{"formula": "ordered VPtS₃Te₀.₅Se₀.₅", "sg": "No. 1", "case": "spins ferromagnetic", "xc": "r²SCAN+D3(BJ)", "density of states within about 0.4 eV of the Fermi energy [states/eV per atom]": 0.246, "spin polarization P close to the Fermi level [%]": 55.76, "largest atomic spin magnetic moment [μ_B]": 1.228}
{"formula": "SbB3N4", "sg": "Cm", "xc": "r²SCAN+rVV10", "remark": "doubtful", "hole effective mass m_h* harmonically averaged over directions [m₀]": 1.715}
{"formula": "NaMgSb", "sg": "No. 129", "case": "-2% uniaxial strain along [110]", "xc": "PBEsol", "remark": "doubtful", "static dielectric constant": 17}
{"formula": "silver yttrium double molybdate (YAgMo₂O₈)", "sg": "No. 164", "xc": "PBEsol", "volume [Å³ per atom]": 16}